Within r²SCAN+rVV10, monoclinic ordered Bi2S0.5Se0.5Te2 (Cm, #8) is found to have a hole mass (harmonic mean over directions) of 0.282 m_e.

monoclinic Cd3Zn4SSe6 (Cm, #8) (+1.5% uniaxial strain along [010], other dimensions held) was studied in r2SCAN meta-GGA, where its hole mass (harmonic mean over directions) equals 0.312 m_e, its energy relative to the unstrained cell equals 1.367 meV/atom and its uniaxial stress, positive in tension equals 1.370 GPa.